Crystal, Space group, System, Theory, Remark, Result
L12-ordered Au₃Cu, -, "biaxially strained by +1.5% in the (001) plane, cell otherwise fixed", DFT (PBEsol), doubtful, density of states within about 0.2 eV of the Fermi level 0.274 states/eV per atom
rhombohedral ordered Sn₀.₅Ge₀.₁₂₅Si₀.₃₇₅, R3m, "biaxial ε∥ = -0.5%, (0001) plane", DFT (PBE), -, density of states within about 0.2 eV of the Fermi level 0.196 states/eV per atom
trigonal Y₃Si₂Cl, P-3m1, -, DFT (PBEsol), -, density of states within about 0.2 eV of the Fermi level 0.339 states/eV per atom
CaTiO2Te, P3m1, -, DFT (PBE), -, density of states within about 0.2 eV of the Fermi level 0.244 states/eV per atom; shear modulus (Hill average) 29.55 GPa; Young's modulus (Hill average) 79.37 GPa; elastic constant C11 115.0 GPa; elastic constant C12 76.42 GPa; elastic constant C13 61.28 GPa